Calculated properties

At the DFT (r2SCAN) level, Ge4Ti3Zr2 (space group P21/c) (biaxial ε∥ = +1.6%, (001) plane) shows a lattice parameter along the a axis of 7.061 Å, a b-axis lattice constant of 7.045 Å, a unit-cell edge length c of 6.745 Å, a density ρ of 6.508 g/cm^3, a mean nearest-neighbor separation of 2.621 Å and a shortest Ge–neighbor distance in the first coordination shell of 2.570 Å.

At the DFT (PBEsol) level, InRbS2 (space group R-3m) (same cell size and shape as RbRhS2) shows a Hill-averaged shear modulus GH of 37.33 GPa, a Young's modulus E in the Hill approximation of 100.9 GPa, a single-crystal elastic constant C11 of 156.4 GPa, a single-crystal elastic constant C12 of 79.24 GPa and a single-crystal elastic constant C13 of 97.17 GPa.

According to DFT-LDA, Cs2HgK2Sb2 (space group R-3m) has a computed band gap of 0.82 eV.

At the DFT (r2SCAN) level, As4Bi4GaIn7 (space group Pm) (-0.5% uniaxial deformation along [010]) shows a longest center-to-vertex distance in the Bi coordination polyhedron of 2.930 Å and a mean lateral strain ε_lat of 0.145 %.

According to PBEsol+U, O2TeTm2 (space group P-3m1) (remark: doubtful: the run may have ended in a false, metastable or unconverged electronic or spin state) has a total magnetic moment per atom of 0.72 μB per atom.

At the hybrid DFT (HSE06) level, MoNb2O8 (space group Cmm2) (same cell size and shape as V2MoO8) shows a computed band gap of 2.81 eV.

According to GAM, AuCuIn6Pd8 (space group I4/mmm) (-1.5% uniaxial deformation along [100]) has an average DOS within approximately ±0.4 eV of the Fermi level of 0.333 states/eV per atom.

At the PBEsol+DMFT level, BiCa2MnO6 (space group C2/m) shows a long-time d-shell moment in the paramagnet (maximum over sites) of 3.150 Bohr magnetons and a largest instantaneous d-shell magnetic moment of 3.349 Bohr magnetons.

According to GFN1-xTB (tight binding), S5TeTiW2 (space group Cm) (biaxial ε∥ = +1%, (001) plane) (remark: doubtful: it relaxed to a cell whose proportions differ from the given one's by over 8%) has a computed band gap of 0.02 eV.

According to revTPSS, CuZr (space group Cm) has an average DOS within approximately ±0.2 eV of the Fermi level of 0.971 states/eV per atom.

According to r2SCAN+rVV10, S3Se2TeTi3 (space group P3m1) has an average DOS within approximately ±0.2 eV of the Fermi level of 0.304 states/eV per atom.

According to DFT (PBEsol), GeLi2S3 (space group Imm2) has an optical absorption threshold at 10 per micron of 3.329 eV, a reflectivity R(λ = 589 nm) of 19.69 %, an index of refraction at 589 nm of 2.588, a 589 nm extinction coefficient of 0.125, an index of refraction at 193 nm of 2.292 and a 193 nm extinction coefficient of 1.697.